DFT results

Q: What does DFT (r2SCAN) give for the (10$\bar{1}$1) face of Ca$_2$Pd$_3$Al [#166] (outermost layer half a plane of Pd, subsurface Ca)?
A: The surface energy σ is 1.07 J m-2.

Q: What does DFT (r2SCAN) give for the (02$\bar{2}$1) face of Sr$_4$SnO$_6$ [#167] (outermost layer O, subsurface Sr$_2$O (out of Sr$_2$O$_2$) and O and, on the other side, outermost layer O (out of Sr$_2$O$_2$), subsurface O and Sr)?
A: The mean surface excess energy per unit area is 1.16 J m-2, the filled surface-state level above E$_v$ is 0.64 eV, the offset of the empty surface band minimum below the bulk CBM is 0.63 eV and the tensile surface stress averaged over both faces and all in-plane directions is 0.4 N/m.

Q: What does r2SCAN+rVV10 give for the (211) face of La$_3$Au$_3$Sb$_4$ [#220] (outermost layer Sb, subsurface La, from the bulk band edges)?
A: The ionization potential (IP) is 4.20 eV.

Q: What does r2SCAN+U give for the (100) face of MnTiSb$_2$O$_8$ [#65] (outermost layer 2 O, subsurface MnTiSb$_2$O$_4$, from the bulk band edges)?
A: The EA is 5.45 eV.

Q: What does r2SCAN with HSE06 band edges give for B$_{Ge}$ in LiCa$_7$Ge$_3$H$_3$ [#62] (site 4c at 0.39 0.25 0.42, in the growth that favours it most)?
A: The defect formation energy at the valence band maximum (q = 0) is 1.28 eV and the defect formation energy at the valence band maximum (q = -1) is 2.00 eV.

Task: estimate the DFT (r2SCAN) result for the (011) surface of Y2Ge3 [Immm] (ending in half a plane of Ge over Y).
Answer: surface energy σ 0.83 J m-2

Q: What does hybrid DFT (HSE06) give for v$_{Sr}$ in SrPTe$_3$ [#14] (remark: further charges may be stable)?
A: The (0/-2) thermodynamic transition level above the valence band edge is 0.65 eV and the (0/-2) thermodynamic transition level below the conduction band edge is 1.20 eV.

Q: What does r2SCAN+rVV10 give for a chemically disordered alloy of SnSeTe (50% Te) [#62]?
A: The average nearest-neighbor distance d(Sn–Se) is 2.78 Å and the average nearest-neighbor distance d(Sn–Te) is 2.96 Å.

Task: estimate the r2SCAN+rVV10 result for InSnBr$_4$Cl [#12].
Answer: cell volume per atom 38.1 Å³/atom

Q: What does DFT (r2SCAN) give for the (010) surface of Re3S4Br [P21/c] (ending in S over S and ReBr, from the bulk band edges)?
A: The ionization potential (IP) is 6.20 eV.

Q: What does r2SCAN with HSE06 band edges give for F$_{O}$ in Ba$_3$Sc(CO$_3$)F$_7$ [#63] (site 8g at 0.1 0.59 0.25) (remark: further charges may be stable)?
A: The (+1/-1) thermodynamic transition level above the valence band edge is 3.88 eV and the (+1/-1) thermodynamic transition level below the conduction band edge is 3.27 eV.

Task: estimate the r2SCAN with HSE06 band edges result for interstitial F in ZnPdF6 [R-3].
Answer: number of unpaired electrons (q = 0) 1 and number of unpaired electrons (q = -1) 0.00